Simulation summary

| compound | case | theory | remark | upper-bound log10 k(p→∞) at 200 °C, with k in s⁻¹ | upper-bound log10 k(p→∞) at 300 °C, with k in s⁻¹ | upper-bound log10 k(p→∞) at 400 °C, with k in s⁻¹ |
|---|---|---|---|---|---|---|
| the gas-phase reaction ZrI2 → ZrI + I | - | a collision-limit estimate on r²SCAN-D4//PBE0-D3(BJ) | not checked against measurements; a ground state's spin is unsure; spin-orbit coupling is treated only roughly | -24.8 | -17.8 | -12.8 |
| gas-phase reaction Pt(CO)3(CNMe) → Pt(CO)3 + CNMe | CNMe: methyl isocyanide | a collision-limit estimate on PBE0-D3(BJ) | not checked against measurements | 8.6 | 10.2 | 11.3 |
| gas-phase reaction [Sc(OMe)3]2 → 2 Sc(OMe)3 | - | a collision-limit estimate on r²SCAN-D4//PBE0-D3(BJ) | not checked against measurements | -6.7 | -1.9 | 1.5 |
| the gas-phase reaction SnCl4(py) → SnCl4 + pyridine | py: pyridine | a collision-limit estimate on ωB97M-V//PBE0-D3(BJ) | not checked against measurements | 10.9 | 12.1 | 13.0 |
| gas-phase reaction Y(nPr)Cl2 → YCl2 + nPr | - | a collision-limit estimate on ωB97M-V//PBE0-D3(BJ) | not checked against measurements | -12.1 | -6.6 | -2.7 |
| gas-phase reaction InBr3 → InBr2 + Br | - | a collision-limit estimate on PBE0-D3(BJ) | not checked against measurements | -15.9 | -10.1 | -6.0 |
| gas-phase reaction Ru(C2H4)(CO)4 → Ru(C2H4)(CO)3 + CO | - | a collision-limit estimate on ωB97M-V//PBE0-D3(BJ) | not checked against measurements | 3.1 | 5.8 | 7.6 |
| the gas-phase reaction GeCl3(NMe2) → GeCl3 + NMe2 | - | a collision-limit estimate on r²SCAN-D4//PBE0-D3(BJ) | not checked against measurements | -9.9 | -4.7 | -1.1 |
| gas-phase reaction BiH2(OH) → BiH2 + OH | - | a collision-limit estimate on r²SCAN-D4//PBE0-D3(BJ) | not checked against measurements | -12.8 | -7.6 | -3.9 |
| gas-phase reaction [AlCl2(SMe)]2 → 2 AlCl2(SMe) | - | a collision-limit estimate on CCSD(T)//PBE0-D3(BJ) | not checked against measurements | -2.2 | 1.6 | 4.2 |
| the gas-phase reaction Hf(NMe2)3(NEtMe) → Hf(NMe2)3 + NEtMe | - | a collision-limit estimate on PBE0-D3(BJ) | not checked against measurements | -21.4 | -14.2 | -9.1 |
| the gas-phase reaction Ga(NMe2)(OiPr)2 → Ga(NMe2)(OiPr) + OiPr | - | a collision-limit estimate on PBE0-D3(BJ) | not checked against measurements | -19.2 | -12.3 | -7.5 |